MACE-MPA-0 (machine-learned potential) gives a Ni1 Pd1 Si2(010) slab (space group Pmn2₁, #31) (16.1 Å thin film) a surface energy σ of 1.54 J m-2.
PBE+D3(BJ) predicts that a sheet of Mo2 S4 Se2 V1 (space group Cm, #8) (1-layer slab) has a formation energy per atom of -0.77 eV/atom.
GGA-PBEsol predicts that Au1 Pd1 Sn8 (space group C222, #21) has a frequency of the lowest Γ-point optical mode (negative values denote imaginary frequencies) of 38.84 1/cm.
r²SCAN gives an Au1 Ga1 Zn1(10-10) slab (space group P-62m, #189) (12.5 Å thin film) an average distance from each atom to its closest neighbor of 2.639 Å, a slab thickness between the outermost nuclei of 10.77 Å and a shortest interatomic distance of 2.574 Å.
GGA-PBE gives Y_La in CaC2-type LaC₂ (1 of 8 replaced) an a of 3.917 Å, a c-axis lattice parameter of 6.527 Å, an average distance from the impurity site to the 10 nearest atoms of 2.725 Å and a change in average atomic volume of -2.279 %.
GGA-PBEsol predicts that a F6 Ti1 Tl2(11-20) slab (space group P-3m1, #164) (11.8 Å thin film) has an E_vac − E_VBM of 7.63 eV.
PBE+D3(BJ) gives S_Se⁰ (next to 3 Ta) in Mo1 S2 Se2 Ta1 (space group P3m1, #156) (vs. pure elements, 24 atoms/cell) a formation enthalpy of -0.65 eV.
r²SCAN gives Mn substituting for Fe in L12 FePd3 (space group Pm-3m) (25% Mn) a DOS within ~0.4 eV of E_F of 0.646 states/eV per atom, a spin polarization ratio near the Fermi energy of -38.96 %, a total magnetic moment per cell of 18.31 μ_B and a maximum spin magnetic moment on a single atom of 4.119 μ_B.
r²SCAN predicts that a Ge1 O4 Zr1(100) slab (space group I-4m2, #119) (7.6 Å thin film) has an E_vac − E_VBM of 6.95 eV.
GGA-PBE gives an O3 Pb1 S1(010) slab (space group P2₁/m, #11) (8.1 Å thin film) a surface energy σ of 0.34 J m-2.
GGA-PBEsol gives the (111) surface of Cu2O (space group Pn-3m) (7.3 Å film) a surface energy σ of 0.92 J m-2.
GGA-PBE predicts that a Pd4 S1(100) slab (space group P-42₁c, #114) (5.1 Å thin film) has a DOS within ~0.2 eV of E_F of 1.128 states/eV per atom.
DFT-LDA gives the (11-20) surface of K4ZnP2 (space group R-3m) (14.1 Å film) a theoretical lowest direct bandgap of 0.359 eV.
PET-OMat-S (machine-learned potential) predicts that B_C⁰ in B2 C1 Se1 (space group R3m, #160) (vs. pure elements, 28 atoms/cell) has a formation enthalpy of 1.51 eV.
PBE+rVV10L predicts that a sheet of Nb1 Se1 Te1 (space group P-3m1, #164) (N = 5 layers) (remark: doubtful) has a workfunction of 5.35 eV.
r2SCAN+rVV10 gives an In1 Sb1(110) slab (9.4 Å thin film) (remark: doubtful: it includes the strain energy of another functional's geometry) a surface energy σ of 0.53 J m-2.
r2SCAN+rVV10 predicts that the (010) surface of Ta2O5 (space group Cmmm) (12.9 Å film) (remark: doubtful: it includes the strain energy of another functional's geometry) has a surface energy σ of 0.93 J m-2.
GGA-PBEsol gives BaCa2As2 (space group Cmc21) (remark: without LO-TO splitting) a highest phonon wavenumber at q = 0 (without LO–TO splitting) of 259 1/cm.
GGA-PBEsol gives Pd_Ni (site 2 of 3) in Al4 Cu1 Ni3 (space group P4/mmm, #123) (1 of 12 replaced) an energy of substitution of -0.36 eV.
PET-OMat-S+D3(BJ) (machine-learned potential) predicts that Se_S⁰ (site 3 of 5) in Mo2 S5 Se3 W2 (space group P3m1, #156) (vs. pure elements, 36 atoms/cell) has a formation enthalpy of 0.56 eV.
SevenNet-0 (machine-learned potential) predicts that Ga1 Hg2 Pb2 Pt1 (space group R-3m, #166) (remark: doubtful: it relaxed to a cell whose proportions differ from the given one's by over 8%) has a second-order elastic constant C44 of 6.91 GPa, a Hill-averaged Poisson ratio of 0.420, a longitudinal wave speed c_L in a polycrystal of 1.982 km/s, a transverse acoustic velocity v_T in polycrystalline form of 0.734 km/s and a Debye temperature from elastic constants of 83.02 K.
PET-OMat-S (machine-learned potential) predicts that V_Sn⁰ (site 1 of 2) in C1 Sn1 (space group P6₃mc, #186) (in the carbon-rich limit, using a cell of 32 atoms) has a formation enthalpy of 7.36 eV.
DFT-LDA predicts that Ga_Si (8-fold site) in C49 TiSi₂ (space group Cmcm, #63) (+1.5% equibiaxial strain parallel to (010), Ga doping level 4.17%) has a DOS within ~0.4 eV of E_F of 0.296 states/eV per atom.
GGA-PBE predicts that a neutral H interstitial in InAl5Sb6 (space group C222) (24-atom cell, from the pure elements) (remark: doubtful: it includes the strain energy of another functional's geometry) has a formation enthalpy of 1.36 eV.